Computed values

SnCu2Mg2Sb [Pmn2_1, no. 31], 2 + 2 superlattice by DFT-r2SCAN => mean interatomic distance between antimony and its 4 nearest neighbouring atoms 2.663 Å
Ga4PAsBiSb [Cm], 2 + 2 superlattice by DFT-r2SCAN => mean interatomic distance between antimony and its 4 nearest neighbouring atoms 2.609 Å, mean interatomic distance between bismuth and its 4 nearest neighbouring atoms 2.668 Å
GaAlSbAs [Pm], 3 + 3 superlattice by DFT-PBE => mean interatomic distance between antimony and its 4 nearest neighbouring atoms 2.661 Å, mean interatomic distance between arsenic and its 4 nearest neighbouring atoms 2.527 Å